Compound; System; Theory; Remark; Result
Σ13 (320)[001] symmetric tilt grain boundary in diamond-cubic Si; -; r²SCAN; not checked against measurements; "GBE (grain boundary energy) 0.652 J/m^2; grain boundary expansion (excess volume per unit area) 0.00 angstrom"
InGaZnO4 quenched into the amorphous state at 270 K ps⁻¹; "O atom (neighbours Ga at 1.85 Å (which has 3 O), Zn at 1.94 Å (4 O), In at 2.19 Å (6 O), Zn at 2.34 Å (4 O); 2.92 Å from the defect) at an O vacancy (charge +1; the missing O was bonded to 2 Ga and 1 Zn; nearest metals Ga at 1.8 Å, Ga at 2.0 Å, Zn at 2.5 Å, Zn at 3.1 Å and In at 3.3 Å)"; r²SCAN; "not checked against measurements; a learned potential made the glass; this form is never the stable one in HSE06"; "oxygen-17 isotropic hyperfine coupling (HFC) -24.4 MHz; smallest-magnitude principal value of the ¹⁷O hyperfine tensor -16.9 MHz; ¹⁷O hyperfine principal value (intermediate in magnitude) -17.0 MHz; largest-magnitude principal value of the ¹⁷O hyperfine tensor -39.2 MHz"